First-principles data

[r2SCAN+D3(BJ)] C16H6Cl2N4 [P21/c], at 2 GPa: lattice parameter a = 3.524 angstrom, cell parameter along the b axis = 18.56 angstrom, c = 8.881 angstrom, ρ_calc = 1.923 g/cm3, average distance from each atom to its closest neighbor = 1.251 angstrom, shortest bond length from H to its first coordination sphere = 1.079 angstrom
[r2SCAN+D3(BJ)] TaS₂ [R3̄m]: lattice parameter a = 3.363 angstrom, c = 35.87 angstrom, ρ_calc = 6.951 g/cm3, average distance from each atom to its closest neighbor = 2.465 angstrom, shortest bond length from S to its first coordination sphere = 2.465 angstrom, largest S–ligand distance in the first coordination shell = 2.465 angstrom [measured: a = 3.34, c = 35.94 Å (delta); TaS2 (phase not stated): density 6.86 g/cm³]
[r²SCAN] Ni12AlP3 [P4/mmm]: lattice parameter a = 3.473 angstrom, c = 13.89 angstrom, ρ_calc = 8.172 g/cm3, average distance from each atom to its closest neighbor = 2.406 angstrom, shortest bond length from Ni to its first coordination sphere = 2.362 angstrom, largest Ni–ligand distance in the first coordination shell = 2.521 angstrom
[HSE06] cubic KNbO₃, 8 GPa: lattice parameter a = 3.933 angstrom, ρ_calc = 4.913 g/cm3, average distance from each atom to its closest neighbor = 2.129 angstrom, shortest bond length from K to its first coordination sphere = 2.781 angstrom, largest K–ligand distance in the first coordination shell = 2.781 angstrom, relative change in volume ΔV/V_0 = -3.590 % [measured: KNbO3 (E2_1 (perovskite type), Pm-3m) at ambient pressure: a = 4.02 Å (listed as cubic, diffraction); KNbO3 (cubic perovskite, Pm-3m) at ambient pressure: density 4.634 g/cm³ (calculated from crystal structure)]
[HSE06] In₂Ti₂O₇ [C2/m]: lattice parameter a = 6.471 angstrom, cell parameter along the b axis = 9.079 angstrom, c = 5.204 angstrom, ρ_calc = 4.834 g/cm3, average distance from each atom to its closest neighbor = 1.877 angstrom, angle β between the conventional lattice vectors a and c = 100.7 degrees
[r²SCAN] Mo6SnPb [Pm-3]: lattice parameter a = 5.129 angstrom, ρ_calc = 11.10 g/cm3, average distance from each atom to its closest neighbor = 2.609 angstrom, shortest bond length from Sn to its first coordination sphere = 2.858 angstrom, largest Sn–ligand distance in the first coordination shell = 2.858 angstrom
[PBEsol] RbNaCdTe₂ [C2]: lattice parameter a = 6.652 angstrom, cell parameter along the b axis = 6.650 angstrom, c = 8.295 angstrom, ρ_calc = 4.702 g/cm3, average distance from each atom to its closest neighbor = 3.133 angstrom
[PBEsol] Fe₄PtNi [P6/mmm], (0001) plane strained biaxially by -2%: lattice parameter a = 3.930 angstrom, c = 4.968 angstrom, ρ_calc = 11.93 g/cm3, average distance from each atom to its closest neighbor = 2.341 angstrom, shortest bond length from Pt to its first coordination sphere = 2.484 angstrom, largest Pt–ligand distance in the first coordination shell = 2.613 angstrom
[r²SCAN] B₄N₂PSb [Cm]: lattice parameter a = 13.46 angstrom, cell parameter along the b axis = 2.669 angstrom, c = 5.354 angstrom, ρ_calc = 4.022 g/cm3, average distance from each atom to its closest neighbor = 1.643 angstrom, angle β between the conventional lattice vectors a and c = 105.9 degrees
[r²SCAN] BaPdAgBiSb [Pma2], 6 GPa: lattice parameter a = 6.705 angstrom, cell parameter along the b axis = 10.98 angstrom, c = 6.722 angstrom, ρ_calc = 9.159 g/cm3, average distance from each atom to its closest neighbor = 2.859 angstrom, shortest bond length from Pd to its first coordination sphere = 2.594 angstrom
[r²SCAN] YCo₂NiGa₄ [R3̄m]: lattice parameter a = 4.018 angstrom, c = 25.50 angstrom, ρ_calc = 7.607 g/cm3, average distance from each atom to its closest neighbor = 2.489 angstrom
[r²SCAN] CuAgZnBr₄ [P1]: lattice parameter a = 5.548 angstrom, cell parameter along the b axis = 5.697 angstrom, c = 6.201 angstrom, ρ_calc = 4.713 g/cm3, average distance from each atom to its closest neighbor = 2.472 angstrom